First-principles data

CHD* on Cu(111), chd: 1,3-cyclohexadiene; detailed balance with unit sticking on optB88-vdW//rev-vdW-DF2 (remark: the same calculation in rev-vdW-DF2 missed its lab check on binding energies); log10 of the rate constant for desorption in s⁻¹ at 200 °C: 8.8; log10 of the rate constant for desorption in s⁻¹ at 300 °C: 10.1; log10 of the rate constant for desorption in s⁻¹ at 400 °C: 10.9